Computed values

DFT (r2SCAN) run on O19Ti10 (#12) finished: energy of formation = -3.3 eV/atom; vs lab value: O19Ti10 (phase not stated): formation enthalpy = -8967.7 kJ/mol (298 K)